Si-I, substitutional antimony paired with an interstitial nitrogen atom, charge +1, spin 1/2, about Cs symmetry, nucleus: Si with 4 Si at 2.36 to 2.37 Å, 9.54 Å from the atom with the most spin by r2SCAN on HSE06 geometries (remark: sensitive to the k-mesh) → Voronoi atomic spin population ρ 0.011 electrons